BaScSi [#129] was studied in r2SCAN+rVV10, where its magnetic moment equals 0.26 μB per atom.
Mg$_{2}$NH [#59] was studied in r2SCAN, where its computed minimum direct energy gap equals 3.03 eV.
ZrBiH [#129] was studied in r2SCAN+rVV10, where its ΔH$_{f}$ equals -0.50 eV/atom.
Within LDA, TiC on 1.8 nm HfO2 and 0.7 nm SiO2, oxygen plane with 3 vacant, contact plane with 4 vacant is found to have a transistor threshold voltage V$_{TH}$ of 0.926 V, a log₁₀ J$_{g}$ of -10.1 A/cm², a channel charge per unit area of 0.000137 10¹²/cm², an effective workfunction of 5.13 eV and an ideal work of separation of 9.41 J/m2.
Within PBE, NaYIn$_{2}$Br$_{6}$ [#14] is found to have a ΔH$_{f}$ of -1.37 eV/atom.
Within r2SCAN+rVV10, the (001) facet of ThNTe [#129] is found to have a surface energy of 0.50 J/m2.
Within NEVPT2, Cs2Mg2(SO4)3 [P3] is found to have a Ni²⁺ ³T_2 absorption band energy of 0.69 eV, a Ni²⁺ ³A_2 → ³T_1(F) transition energy of 1.19 eV and a Ni²⁺ ³A_2 → ³T_1(P) transition energy of 2.93 eV.
As$_{2}$O$_{3}$ (arsenic trioxide) [#33] was studied in DD-r2SCANH with spin-orbit coupling, where its bandgap difference (lowest direct − fundamental, DD-r2SCANH) equals 0.12 eV.